Computed values

ωB97M-V/SMD//B3LYP-D4 predicts that the Si-N cleavage reaction in the SiN_x wet etch by aqueous HF (model cluster SiF3-N(SiH3)2) (1 M etchant, 2 more waters treated explicitly, associative channel) (remark: this method missed its lab check) has a Gibbs energy of the reactant complex relative to the separated reactants (25 °C) of 27.6 kJ/mol, a Gibbs energy of the first transition state relative to the separated reactants (Si-F forms and H transfer, 25 °C) of 32.2 kJ/mol, a Gibbs energy of the first intermediate relative to the separated reactants (adduct, 25 °C) of 10.2 kJ/mol, a Gibbs energy of the second transition state relative to the separated reactants (2 H transfers, 25 °C) of 27.9 kJ/mol, a Gibbs energy of the second intermediate relative to the separated reactants (adduct, 25 °C) of 0.5 kJ/mol and a Gibbs energy of the third transition state relative to the separated reactants (Si-O forms, 25 °C) of 11.5 kJ/mol.
ωB97M-V/SMD//B3LYP-D4 predicts that the Si–Ge oxidation reaction between HO2⁻ and the Si(GeH3)(SiH3)(OH)–GeH3 molecular cluster model of SiGe in aqueous solution (stepwise oxidative pathway, 1 M etchant, 3 added explicit waters) (remark: this method missed its lab check) has a Gibbs energy of the reactant complex relative to the separated reactants (25 °C) of -13.9 kJ/mol, a Gibbs energy of the first transition state relative to the separated reactants (Si-O forms, 25 °C) of 18.2 kJ/mol, a Gibbs energy of the intermediate relative to the separated reactants (adduct, 25 °C) of -3.3 kJ/mol, a Gibbs energy of the second transition state relative to the separated reactants (Ge-O forms, Si-Ge breaks, O-O breaks and H transfer, 25 °C) of 18.1 kJ/mol and a Gibbs energy of the product complex relative to the separated reactants (25 °C) of -448.9 kJ/mol.
r2SCAN-D4/SMD//B3LYP-D4 predicts that the aqueous cleavage of the B-O bond of BF2-OSi(OH)3 (a cluster model of borosilicate glass) by HO2⁻ (keeping its O-O bond) (1 M etchant, 3 more waters treated explicitly, associative channel) (remark: this method missed its lab check) has a Gibbs energy of the reactant complex relative to the separated reactants (25 °C) of -31.1 kJ/mol, a Gibbs energy of the first intermediate relative to the separated reactants (adduct, 25 °C) of -114.8 kJ/mol, a Gibbs energy of the second intermediate relative to the separated reactants (adduct, 25 °C) of -52.6 kJ/mol and a Gibbs energy of the product complex relative to the separated reactants (25 °C) of -103.6 kJ/mol.
LC-ωPBE-D3(BJ)/SMD//B3LYP-D4 predicts that OH⁻ attack on an In(OH)2(H2O)-NHIn(OH)2(H2O) cluster representing InN with In–N bond rupture in aqueous medium (explicit solvation by 3 extra waters, 1 molar etchant, hydrolytic mechanism) (remark: this method missed its lab check; includes the metal's uptake of water; the metal may hold too few waters; forms with a further bridge, which can be much lower, were left out) has a Gibbs energy of the reactant complex relative to the separated reactants (25 °C) of -45.7 kJ/mol, a Gibbs energy of the transition state relative to the separated reactants (In-N breaks and H transfer, 25 °C) of 19.5 kJ/mol and a Gibbs energy of the product complex relative to the separated reactants (25 °C) of -54.3 kJ/mol.
r2SCAN-D4/SMD//B3LYP-D4 predicts that the aqueous cleavage of the Si-O bond of Si(CH3)2-O in the ring Si(CH3)2O(SiH2O) (a cluster model of a low-k organosilicate) by OH⁻ (3 further explicit waters, etchant at 1 mol/L, direct path with no adduct) (remark: this method missed its lab check) has a Gibbs energy of the reactant complex relative to the separated reactants (25 °C) of 32.4 kJ/mol, a Gibbs energy of the transition state relative to the separated reactants (Si-O forms, Si-O breaks and H transfer, 25 °C) of 35.6 kJ/mol and a Gibbs energy of the product complex relative to the separated reactants (25 °C) of -106.2 kJ/mol.
r2SCAN-D4/SMD//B3LYP-D4 predicts that the aqueous cleavage of the Ge-Si bond of Ge(SiH3)3-SiH3 (a cluster model of SiGe) by F⁻ with NH4⁺ (3 further explicit waters, etchant at 1 mol/L, its parts already together, direct path with no adduct) (remark: this method missed its lab check) has a Gibbs energy of the reactant complex relative to the separated reactants (25 °C) of 31.0 kJ/mol, a Gibbs energy of the first transition state relative to the separated reactants (Ge-F forms, Ge-O forms and Ge-Si breaks, 25 °C) of 198.0 kJ/mol, a Gibbs energy of the intermediate relative to the separated reactants (with the bond broken and a new group on the center, 25 °C) of 188.9 kJ/mol, a Gibbs energy of the second transition state relative to the separated reactants (H transfer, 25 °C) of 192.1 kJ/mol and a Gibbs energy of the product complex relative to the separated reactants (25 °C) of 81.8 kJ/mol.
LC-ωPBE-D3(BJ)/SMD//B3LYP-D4 predicts that NH2O⁻ attack on a SiH(GeH3)2-GeH3 cluster representing SiGe with Si–Ge bond rupture in aqueous medium (1 M etchant, 3 more waters treated explicitly, associative channel) (remark: this method missed its lab check) has a Gibbs energy of the reactant complex relative to the separated reactants (25 °C) of 27.2 kJ/mol, a Gibbs energy of the first intermediate relative to the separated reactants (adduct, 25 °C) of 16.5 kJ/mol, a Gibbs energy of the second intermediate relative to the separated reactants (with the bond broken and a new group on the center, 25 °C) of 39.8 kJ/mol, a Gibbs energy of the third transition state relative to the separated reactants (H transfer, 25 °C) of 77.9 kJ/mol and a Gibbs energy of the product complex relative to the separated reactants (25 °C) of -24.5 kJ/mol.
ωB97M-V/SMD//B3LYP-D4 gives the breaking of the Sc-O bond in a cluster model of Sc2O3, ScCl2(H2O)-OSc(OH)2(H2O), by aqueous H2O2 along a pathway that preserves the latter's O-O bond (3 additional explicit waters, etchant concentration 1 mol/L, via initial coordination of the entering group to the metal) (remark: this method missed its lab check; includes the metal's uptake of water; the metal may hold too few waters; forms with a further bridge, which can be much lower, were left out) a Gibbs energy of the reactant complex relative to the separated reactants (25 °C) of -80.3 kJ/mol, a Gibbs energy of the first intermediate relative to the separated reactants (with the bond whole and a new group other than water on the metal, 25 °C) of -105.3 kJ/mol, a Gibbs energy of the second intermediate relative to the separated reactants (with the bond whole and a new group other than water on the metal, 25 °C) of -119.7 kJ/mol, a Gibbs energy of the third transition state relative to the separated reactants (Sc-O forms, Sc-O breaks and H transfer, 25 °C) of -65.8 kJ/mol and a Gibbs energy of the product complex relative to the separated reactants (25 °C) of -92.4 kJ/mol.
LC-ωPBE-D3(BJ)/SMD//B3LYP-D4 predicts that H2PO4⁻-mediated Si–N bond breaking in the Si(NH2)(OH)2-N(SiH3)2 cluster model of silicon nitride in water (1 M etchant, 3 more waters treated explicitly, associative channel) (remark: this method missed its lab check) has a Gibbs energy of the reactant complex relative to the separated reactants (25 °C) of 5.3 kJ/mol, a Gibbs energy of the first transition state relative to the separated reactants (Si-O forms, 25 °C) of 22.0 kJ/mol, a Gibbs energy of the first intermediate relative to the separated reactants (adduct, 25 °C) of -21.2 kJ/mol, a Gibbs energy of the second transition state relative to the separated reactants (H transfer, 25 °C) of 11.3 kJ/mol, a Gibbs energy of the second intermediate relative to the separated reactants (adduct, 25 °C) of 10.2 kJ/mol and a Gibbs energy of the third transition state relative to the separated reactants (Si-N breaks, 25 °C) of 20.5 kJ/mol.
PBE0-D3(BJ)/SMD//B3LYP-D4 gives H3PO4-promoted Si–O bond cleavage by water in the gallium silicate cluster SiF3-OGa(OH)2(H2O) in aqueous solution (1 M etchant, 3 more waters treated explicitly, associative channel) (remark: this method missed its lab check; includes the metal's uptake of water; the metal may hold too few waters; forms with a further bridge, which can be much lower, were left out) a Gibbs energy of the reactant complex relative to the separated reactants (25 °C) of -26.8 kJ/mol, a Gibbs energy of the first transition state relative to the separated reactants (Si-O forms, 25 °C) of 3.7 kJ/mol, a Gibbs energy of the first intermediate relative to the separated reactants (adduct, 25 °C) of 8.0 kJ/mol, a Gibbs energy of the second transition state relative to the separated reactants (2 H transfers, 25 °C) of 6.5 kJ/mol, a Gibbs energy of the second intermediate relative to the separated reactants (adduct, 25 °C) of -8.8 kJ/mol and a Gibbs energy of the product complex relative to the separated reactants (25 °C) of -16.6 kJ/mol.
ωB97M-V/SMD//B3LYP-D4 predicts that silicon oxidation by aqueous H2O2 in the cluster approximation (Si-Si bond of Si(SiH3)2(OH)-SiH3) (stepwise oxidative pathway, 1 M etchant, 4 added explicit waters) (remark: this method missed its lab check) has a Gibbs energy of the reactant complex relative to the separated reactants (25 °C) of 19.9 kJ/mol, a Gibbs energy of the intermediate relative to the separated reactants (adduct, 25 °C) of 77.9 kJ/mol, a Gibbs energy of the second transition state relative to the separated reactants (Si-O forms, Si-Si breaks, O-O breaks and H transfer, 25 °C) of 92.0 kJ/mol and a Gibbs energy of the product complex relative to the separated reactants (25 °C) of -499.7 kJ/mol.
PBE0-D3(BJ)/SMD//B3LYP-D4 gives H2PO4⁻-mediated Si–N bond breaking in the Si(NH2)F2-N(SiH3)2 cluster model of silicon nitride in water (1 M etchant, 3 more waters treated explicitly, associative channel) (remark: this method missed its lab check) a Gibbs energy of the reactant complex relative to the separated reactants (25 °C) of 17.8 kJ/mol, a Gibbs energy of the first intermediate relative to the separated reactants (adduct, 25 °C) of -0.9 kJ/mol, a Gibbs energy of the second transition state relative to the separated reactants (2 H transfers, 25 °C) of 2.8 kJ/mol, a Gibbs energy of the second intermediate relative to the separated reactants (adduct, 25 °C) of -27.0 kJ/mol, a Gibbs energy of the third transition state relative to the separated reactants (Si-O forms, 25 °C) of -5.7 kJ/mol and a Gibbs energy of the third intermediate relative to the separated reactants (adduct, 25 °C) of -26.8 kJ/mol.
ωB97M-V/SMD//B3LYP-D4 predicts that the aqueous cleavage of the Si-O bond of Si(OSi(OH)3)2(OH)-OSi(OH)3 (a cluster model of SiO2) by H3PO4 (1 M etchant, 3 more waters treated explicitly, associative channel) (remark: this method missed its lab check) has a Gibbs energy of the reactant complex relative to the separated reactants (25 °C) of 6.0 kJ/mol, a Gibbs energy of the first transition state relative to the separated reactants (Si-O forms, 25 °C) of 66.3 kJ/mol, a Gibbs energy of the first intermediate relative to the separated reactants (adduct, 25 °C) of 59.8 kJ/mol, a Gibbs energy of the second transition state relative to the separated reactants (H transfer, 25 °C) of 66.4 kJ/mol, a Gibbs energy of the second intermediate relative to the separated reactants (adduct, 25 °C) of 56.4 kJ/mol and a Gibbs energy of the third transition state relative to the separated reactants (Si-O breaks, 25 °C) of 58.4 kJ/mol.
ωB97M-V/C-PCM//B3LYP-D4 predicts that peracetic acid/HF-mediated oxidation of the Ge-Ge bond of GeH(GeH3)(OH)-GeH3 (cluster model for Ge) in water (3 additional explicit water molecules, 1 M preassociated etchant, stepwise oxidation) (remark: this method missed its lab check) has a Gibbs energy of the reactant complex relative to the separated reactants (25 °C) of 29.7 kJ/mol, a Gibbs energy of the intermediate relative to the separated reactants (adduct, 25 °C) of 26.6 kJ/mol and a Gibbs energy of the product complex relative to the separated reactants (25 °C) of -357.8 kJ/mol.
r2SCAN-D4/SMD//B3LYP-D4 gives the hydrolytic Si-O bond cleavage in Si(SiH3)3-OH, representing silicon, by water in water (3 additional explicit water molecules, pure water, associative mechanism) (remark: this method missed its lab check) a Gibbs energy of the reactant complex relative to the separated reactants (25 °C) of 8.6 kJ/mol, a Gibbs energy of the first transition state relative to the separated reactants (Si-O forms and H transfer, 25 °C) of 90.4 kJ/mol, a Gibbs energy of the intermediate relative to the separated reactants (adduct, 25 °C) of 82.5 kJ/mol, a Gibbs energy of the second transition state relative to the separated reactants (Si-O breaks and 2 H transfers, 25 °C) of 83.5 kJ/mol and a Gibbs energy of the product complex relative to the separated reactants (25 °C) of 8.9 kJ/mol.
ωB97M-V/SMD//B3LYP-D4 gives the aqueous oxidation of the Ge-Ge bond of GeH(GeH3)2-GeH3 (a cluster model of germanium) by H2O2 with F⁻ (3 further explicit waters, etchant at 1 mol/L, its parts already together, one-step oxidation) (remark: this method missed its lab check) a Gibbs energy of the reactant complex relative to the separated reactants (25 °C) of 18.5 kJ/mol, a Gibbs energy of the transition state relative to the separated reactants (2 Ge-O bonds form, Ge-Ge breaks, O-O breaks and H transfer, 25 °C) of 164.1 kJ/mol and a Gibbs energy of the product complex relative to the separated reactants (25 °C) of -313.1 kJ/mol.
LC-ωPBE-D3(BJ)/SMD//B3LYP-D4 gives the wet-etch step in which HF and H3O⁺ in water jointly break the Nb-O bond of the Nb2O5 cluster model NbO(OH)2-ONbO(OH)2 (with 3 extra waters treated explicitly, 1 mol L⁻¹ preassembled etchant, metal first coordinates the incoming group) (remark: this method missed its lab check; a structure keeps a stray imaginary mode; includes the metal's uptake of water; the metal may hold too few waters; forms with a further bridge, which can be much lower, were left out) a Gibbs energy of the reactant complex relative to the separated reactants (25 °C) of -45.3 kJ/mol.
ωB97M-V/SMD//B3LYP-D4 predicts that Ti(OSiH3)2(OH)-OSiH3 (cluster model of titanium silicate) undergoing acid hydrolysis of its Ti-O bond by H3O⁺ in water (explicit solvation by 3 extra waters, 1 molar etchant, hydrolytic mechanism) (remark: this method missed its lab check; includes the metal's uptake of water; the metal may hold too few waters; forms with a further bridge, which can be much lower, were left out) has a Gibbs energy of the reactant complex relative to the separated reactants (25 °C) of -6.5 kJ/mol, a Gibbs energy of the transition state relative to the separated reactants (Ti-O breaks, 25 °C) of 50.7 kJ/mol and a Gibbs energy of the product complex relative to the separated reactants (25 °C) of 24.6 kJ/mol.
r2SCAN-D4/SMD//B3LYP-D4 gives the aqueous cleavage of the Ti-N bond of TiF3-NHTi(OH)3 (a cluster model of the oxidised surface of a nitride of Ti) by HF (3 further explicit waters, etchant at 1 mol/L, a path on which the metal first binds the new group) (remark: this method missed its lab check; includes the metal's uptake of water; the metal may hold too few waters; forms with a further bridge, which can be much lower, were left out) a Gibbs energy of the reactant complex relative to the separated reactants (25 °C) of -73.8 kJ/mol, a Gibbs energy of the first transition state relative to the separated reactants (Ti-F forms and H transfer, 25 °C) of -51.9 kJ/mol, a Gibbs energy of the intermediate relative to the separated reactants (with the bond whole and a new group other than water on the metal, 25 °C) of -113.6 kJ/mol, a Gibbs energy of the second transition state relative to the separated reactants (Ti-N breaks, 25 °C) of -79.7 kJ/mol and a Gibbs energy of the product complex relative to the separated reactants (25 °C) of -167.6 kJ/mol.
ωB97M-V/C-PCM//B3LYP-D4 gives the aqueous cleavage of the Si-Si bond of SiH-Si at a corner of a ten-atom cage cut from silicon and capped with H, as on a (111) face (a cluster model of silicon) by OH⁻ with N(CH3)4⁺ (3 further explicit waters, etchant at 1 mol/L, its parts already together, associative path) (remark: this method missed its lab check) a Gibbs energy of the reactant complex relative to the separated reactants (25 °C) of 39.4 kJ/mol, a Gibbs energy of the first transition state relative to the separated reactants (Si-O forms, 25 °C) of 44.9 kJ/mol, a Gibbs energy of the first intermediate relative to the separated reactants (adduct, 25 °C) of 19.1 kJ/mol, a Gibbs energy of the second intermediate relative to the separated reactants (with the bond broken and a new group on the center, 25 °C) of 11.0 kJ/mol, a Gibbs energy of the third transition state relative to the separated reactants (H transfer, 25 °C) of 42.4 kJ/mol and a Gibbs energy of the product complex relative to the separated reactants (25 °C) of -54.0 kJ/mol.
PBE0-D3(BJ)/SMD//B3LYP-D4 predicts that the aqueous cleavage of the Si-Si bond of Si(OH)F-Si on an edge of a ten-atom cage cut from silicon and capped with H, as on a (100) face (a cluster model of silicon) by F⁻ with NH4⁺ (3 further explicit waters, etchant at 1 mol/L, its parts already together, associative path) (remark: this method missed its lab check) has a Gibbs energy of the reactant complex relative to the separated reactants (25 °C) of 8.7 kJ/mol, a Gibbs energy of the first intermediate relative to the separated reactants (adduct, 25 °C) of 7.2 kJ/mol, a Gibbs energy of the second transition state relative to the separated reactants (Si-Si breaks, 25 °C) of 32.5 kJ/mol, a Gibbs energy of the second intermediate relative to the separated reactants (with the bond broken and a new group on the center, 25 °C) of 22.6 kJ/mol, a Gibbs energy of the third transition state relative to the separated reactants (H transfer, 25 °C) of 21.1 kJ/mol and a Gibbs energy of the product complex relative to the separated reactants (25 °C) of -55.7 kJ/mol.
r2SCAN-D4/SMD//B3LYP-D4 predicts that the NH3-assisted Ge-Si hydrolysis step in aqueous etching of SiGe (modeled by the Ge(OH)3-SiH3 cluster) (1 M etchant, 3 more waters treated explicitly, associative channel) (remark: this method missed its lab check) has a Gibbs energy of the reactant complex relative to the separated reactants (25 °C) of 12.1 kJ/mol, a Gibbs energy of the first transition state relative to the separated reactants (Ge-O forms and H transfer, 25 °C) of 30.5 kJ/mol, a Gibbs energy of the first intermediate relative to the separated reactants (adduct, 25 °C) of 30.6 kJ/mol, a Gibbs energy of the second transition state relative to the separated reactants (Ge-Si breaks, 25 °C) of 112.9 kJ/mol, a Gibbs energy of the second intermediate relative to the separated reactants (with the bond broken and a new group on the center, 25 °C) of 103.1 kJ/mol and a Gibbs energy of the third transition state relative to the separated reactants (H transfer, 25 °C) of 99.2 kJ/mol.
ωB97M-V/C-PCM//B3LYP-D4 gives the cleavage of the Sc–O bond by H3PO4 in water for the Sc(OH)F(H2O)-OSc(OH)2(H2O) cluster model of Sc2O3 (3 additional explicit waters, etchant concentration 1 mol/L, via initial coordination of the entering group to the metal) (remark: this method missed its lab check; includes the metal's uptake of water; the metal may hold too few waters; forms with a further bridge, which can be much lower, were left out) a Gibbs energy of the reactant complex relative to the separated reactants (25 °C) of -127.8 kJ/mol, a Gibbs energy of the first transition state relative to the separated reactants (Sc-O forms, 25 °C) of -132.8 kJ/mol, a Gibbs energy of the first intermediate relative to the separated reactants (with the bond whole and a new group other than water on the metal, 25 °C) of -189.9 kJ/mol, a Gibbs energy of the second transition state relative to the separated reactants (Sc-O forms, 25 °C) of -153.8 kJ/mol, a Gibbs energy of the second intermediate relative to the separated reactants (with the bond whole and a new group other than water on the metal, 25 °C) of -166.8 kJ/mol and a Gibbs energy of the third transition state relative to the separated reactants (Sc-O breaks, 25 °C) of -141.0 kJ/mol.
r2SCAN-D4/SMD//B3LYP-D4 predicts that H2F3⁻-mediated Si–N bond breaking in the Si(NH2)F2-N(SiH3)2 cluster model of silicon nitride in water (1 M etchant, 3 more waters treated explicitly, associative channel) (remark: this method missed its lab check) has a Gibbs energy of the reactant complex relative to the separated reactants (25 °C) of 24.3 kJ/mol, a Gibbs energy of the first transition state relative to the separated reactants (Si-F forms and H transfer, 25 °C) of 25.4 kJ/mol, a Gibbs energy of the first intermediate relative to the separated reactants (adduct, 25 °C) of -17.8 kJ/mol, a Gibbs energy of the second intermediate relative to the separated reactants (adduct, 25 °C) of -39.2 kJ/mol, a Gibbs energy of the third transition state relative to the separated reactants (Si-F forms and H transfer, 25 °C) of -25.0 kJ/mol and a Gibbs energy of the third intermediate relative to the separated reactants (adduct, 25 °C) of -78.6 kJ/mol.
LC-ωPBE-D3(BJ)/SMD//B3LYP-D4 gives the aqueous cleavage of the Si-Si bond of Si(SiH3)2F-SiH3 (a cluster model of silicon) by OH⁻ with N(CH3)4⁺ (3 further explicit waters, etchant at 1 mol/L, its parts already together, associative path) (remark: this method missed its lab check) a Gibbs energy of the reactant complex relative to the separated reactants (25 °C) of 16.7 kJ/mol, a Gibbs energy of the intermediate relative to the separated reactants (adduct, 25 °C) of -10.0 kJ/mol, a Gibbs energy of the second transition state relative to the separated reactants (Si-Si breaks and H transfer, 25 °C) of 30.8 kJ/mol and a Gibbs energy of the product complex relative to the separated reactants (25 °C) of -92.1 kJ/mol.
PBE0-D3(BJ)/SMD//B3LYP-D4 predicts that Si-H bond breaking by aqueous HF2⁻ etchant on silicon (Si(SiH3)3-H cluster model) (1 M etchant, 6 more waters treated explicitly, associative channel) (remark: this method missed its lab check) has a Gibbs energy of the reactant complex relative to the separated reactants (25 °C) of 29.1 kJ/mol, a Gibbs energy of the first transition state relative to the separated reactants (Si-F forms, 25 °C) of 84.1 kJ/mol, a Gibbs energy of the intermediate relative to the separated reactants (adduct, 25 °C) of 66.6 kJ/mol, a Gibbs energy of the second transition state relative to the separated reactants (Si-H breaks and 2 H transfers, 25 °C) of 101.1 kJ/mol and a Gibbs energy of the product complex relative to the separated reactants (25 °C) of -6.5 kJ/mol.
ωB97M-V/SMD//B3LYP-D4 predicts that H3PO4 attack on cluster-modeled low-k organosilicate (Si(CH3)(OH)2-OSiH3) in water with Si-O bond rupture (A-type (associative) path, +1 explicit H2O, 1 M etchant) (remark: this method missed its lab check) has a Gibbs energy of the reactant complex relative to the separated reactants (25 °C) of 13.7 kJ/mol, a Gibbs energy of the first transition state relative to the separated reactants (Si-O forms and H transfer, 25 °C) of 90.6 kJ/mol, a Gibbs energy of the intermediate relative to the separated reactants (adduct, 25 °C) of 59.3 kJ/mol, a Gibbs energy of the second transition state relative to the separated reactants (Si-O breaks, 25 °C) of 62.7 kJ/mol and a Gibbs energy of the product complex relative to the separated reactants (25 °C) of 19.1 kJ/mol.
r2SCAN-D4/SMD//B3LYP-D4 predicts that oxidation in aqueous solution of the Si-Si bond in SiF2-Si on an edge of a ten-silicon-atom cage capped with H, mimicking a (100) face, by H2O2 together with HF (3 additional explicit water molecules, 1 M preassociated etchant, stepwise oxidation) (remark: this method missed its lab check) has a Gibbs energy of the reactant complex relative to the separated reactants (25 °C) of 31.3 kJ/mol, a Gibbs energy of the intermediate relative to the separated reactants (adduct, 25 °C) of 33.5 kJ/mol, a Gibbs energy of the second transition state relative to the separated reactants (Si-O forms, Si-Si breaks, O-O breaks and H transfer, 25 °C) of 23.4 kJ/mol and a Gibbs energy of the product complex relative to the separated reactants (25 °C) of -507.8 kJ/mol.
ωB97M-V/C-PCM//B3LYP-D4 gives the aqueous cleavage of the Si-N bond of Si(NH2)3-NH2 (a cluster model of silicon nitride) by HF2⁻ (1 further explicit water, etchant at 1 mol/L, associative path) (remark: this method missed its lab check; with so few waters the separated reactants lie too high, so the etchant seems too reactive) a Gibbs energy of the reactant complex relative to the separated reactants (25 °C) of 28.1 kJ/mol, a Gibbs energy of the first transition state relative to the separated reactants (Si-F forms, 25 °C) of 66.7 kJ/mol, a Gibbs energy of the intermediate relative to the separated reactants (adduct, 25 °C) of 2.7 kJ/mol, a Gibbs energy of the second transition state relative to the separated reactants (Si-N breaks, 25 °C) of 23.3 kJ/mol and a Gibbs energy of the product complex relative to the separated reactants (25 °C) of -34.7 kJ/mol.
PBE0-D3(BJ)/SMD//B3LYP-D4 predicts that the aqueous oxidation of the Ge-Ge bond of GeH3-GeH3 (a cluster model of germanium) by H2O2 with HF (3 additional explicit water molecules, 1 M preassociated etchant, single-step oxidation) (remark: this method missed its lab check) has a Gibbs energy of the reactant complex relative to the separated reactants (25 °C) of 21.5 kJ/mol, a Gibbs energy of the transition state relative to the separated reactants (2 Ge-O bonds form, Ge-Ge breaks, O-O breaks and H transfer, 25 °C) of 145.9 kJ/mol and a Gibbs energy of the product complex relative to the separated reactants (25 °C) of -327.6 kJ/mol.
ωB97M-V/C-PCM//B3LYP-D4 predicts that aqueous-phase oxidation of the Si-Si bond of SiH3-SiH3 (Si cluster model) by HO2⁻ (stepwise oxidative pathway, 1 M etchant, 4 added explicit waters) (remark: this method missed its lab check) has a Gibbs energy of the reactant complex relative to the separated reactants (25 °C) of 20.2 kJ/mol, a Gibbs energy of the first transition state relative to the separated reactants (Si-O forms, 25 °C) of 24.4 kJ/mol, a Gibbs energy of the intermediate relative to the separated reactants (adduct, 25 °C) of 13.5 kJ/mol, a Gibbs energy of the second transition state relative to the separated reactants (Si-O forms, Si-Si breaks, O-O breaks and H transfer, 25 °C) of 50.8 kJ/mol and a Gibbs energy of the product complex relative to the separated reactants (25 °C) of -512.4 kJ/mol.
PBE0-D3(BJ)/SMD//B3LYP-D4 predicts that the aqueous-phase oxidation of Al(OH)2(H2O)-AsH2 (a model cluster for AlAs) with Br2 at the Al-As bond (stepwise oxidative pathway, 1 M etchant, 3 added explicit waters) (remark: this method missed its lab check; includes the metal's uptake of water; the metal may hold too few waters) has a Gibbs energy of the reactant complex relative to the separated reactants (25 °C) of -3.6 kJ/mol, a Gibbs energy of the first intermediate relative to the separated reactants (with the bond whole and no new group other than water on the metal after the oxidant has split, 25 °C) of -205.3 kJ/mol, a Gibbs energy of the second intermediate relative to the separated reactants (with the bond whole and no new group other than water on the metal after the oxidant has split, 25 °C) of -207.0 kJ/mol, a Gibbs energy of the third transition state relative to the separated reactants (Al-As breaks, 25 °C) of -206.4 kJ/mol and a Gibbs energy of the product complex relative to the separated reactants (25 °C) of -278.9 kJ/mol.